Calculated properties

When vacancy-assisted Ru migration in orthorhombic rhodium monosilicide [Pnma] (Rh-substitutional, in a pair with V_Rh, axes chosen so that c > a > b) is calculated with RPBE on r2SCAN geometries (remark: the same calculation in r2SCAN missed its lab check), the activation energy for diffusion with a frozen-in vacancy concentration is 2.54 eV.
When K migration by the vacancy mechanism in IrAl [Pm-3m] (on Ir's site, paired with a vacancy of Ir) is calculated with optB86b-vdW on r2SCAN geometries (remark: the same calculation in r2SCAN missed its lab check; an upper bound), the activation energy for diffusion with a frozen-in vacancy concentration is 4.26 eV.
We ran optB86b-vdW on r2SCAN geometries on Fe migration by the vacancy mechanism in NbAl3 [I4/mmm] (on Al's site, paired with a vacancy of Al) (remark: the same calculation in r2SCAN missed its lab check) and found that its activation energy for diffusion with a frozen-in vacancy concentration is 1.09 eV.
We ran PBEsol on r2SCAN geometries on vacancy-assisted Rh migration in orthorhombic nickel monosilicide [Pnma] (Ni-substitutional, in a pair with V_Ni, axes chosen so that c > a > b) (remark: the same calculation in r2SCAN missed its lab check) and found that its activation energy for diffusion with a frozen-in vacancy concentration is 2.46 eV.
When vacancy-assisted Mg migration in hexagonal tantalum(III) nitride [P-62m] (Ta-site substitutional–vacancy pair, vacancy also on the Ta site) is calculated with RPBE on r2SCAN geometries (remark: the same calculation in r2SCAN missed its lab check; may not be converged with the cell's size), the activation energy for diffusion with a frozen-in vacancy concentration is 4.16 eV.
When vacancy-assisted Zn migration in hexagonal Ti2AlN [P63/mmc] (Al-site substitutional–vacancy pair, vacancy also on the Al site) is calculated with DFT (r2SCAN) (remark: this method missed its lab check), the activation energy for diffusion with a frozen-in vacancy concentration is 0.77 eV.
We ran DFT (r2SCAN) on vacancy-assisted Li migration in hexagonal niobium diboride [P6/mmm] (Nb-site substitutional–vacancy pair, vacancy also on the Nb site) (remark: this method missed its lab check; the ideal crystal is unstable in this method) and found that its activation energy for diffusion with a frozen-in vacancy concentration is 5.87 eV.
When La migration by the vacancy mechanism in ZrB2 [P6/mmm] (on Zr's site, paired with a vacancy of Zr) is calculated with RPBE on r2SCAN geometries (remark: the same calculation in r2SCAN missed its lab check; may not be converged with the cell's size), the activation energy for diffusion with a frozen-in vacancy concentration is 5.63 eV.
When vacancy-assisted Au migration in cubic ScAl [Pm-3m] (Sc-site substitutional–vacancy pair, vacancy also on the Sc site) is calculated with RPBE on r2SCAN geometries (remark: the same calculation in r2SCAN missed its lab check; the whole cell distorts, so it may depend on the cell's size; an upper bound), the activation energy for diffusion with a frozen-in vacancy concentration is 0.96 eV.
We ran PBEsol on r2SCAN geometries on vacancy-assisted Ga migration in trigonal tungsten hemicarbide [P-31m] (W-site substitutional–vacancy pair, vacancy also on the W site) (remark: the same calculation in r2SCAN missed its lab check) and found that its activation energy for diffusion with a frozen-in vacancy concentration is 2.45 eV.
We ran PBEsol on r2SCAN geometries on Cu migration by the vacancy mechanism in Ni3Si [Pm-3m] (on Ni's site, paired with a vacancy of Ni) (remark: the same calculation in r2SCAN missed its lab check; an upper bound) and found that its activation energy for diffusion with a frozen-in vacancy concentration is 1.03 eV.
We ran optB86b-vdW on r2SCAN geometries on vacancy-assisted Pd migration in hexagonal tantalum diboride [P6/mmm] (Ta-site substitutional–vacancy pair, vacancy also on the Ta site) (remark: the same calculation in r2SCAN missed its lab check) and found that its activation energy for diffusion with a frozen-in vacancy concentration is 4.86 eV.